DFT results

* SiO2 (amorphous, Si-CH3 coverage 4.1 nm⁻²), F atom (in C4F5; bonded to C; F-C 1.36 Å; one of 4 alike) of reacted hexafluorobutadiene (split into C5H3F5 (with CH3 from the slab, with no bond to the surface) and F (on Si)), coverage 0.69 per nm²: HSE06 ΔSCF on r2SCAN+rVV10 geometries (remark: not checked against measurements; one small patch, and a learned potential made the glass; other products may be lower) shift in fluorine 1s binding energy from that of fluorine bonded to carbon at a distance of 1.31 Å in C4F6 vapour -2.63 eV